First-principles data

With r2SCAN, we obtain for tetragonal Mn3B [P4_2/n] a maximum on-site magnetic moment of 2.78 Bohr magnetons, a magnetization of 0.00 T and a magnitude of the spin polarisation P at the Fermi energy of 0.00 %.